Ag6In (C2/m) was studied in GGA-PBEsol (remark: without LO-TO splitting), where its highest phonon wavenumber at q = 0 (without LO–TO splitting) equals 157 cm⁻¹.